Computed values

Q: What does r²SCAN give for the La2AsTe(11-20) surface (R-3m) (11.0 Å thick layer)?
A: The density of states within about 0.2 eV of the Fermi level is 0.459 states/eV per atom.

Q: What does LDA give for the In5AlAs3Sb3(110) surface (Amm2) (8.2 Å thick layer)?
A: The density of states within about 0.2 eV of the Fermi level is 0.320 states/eV per atom.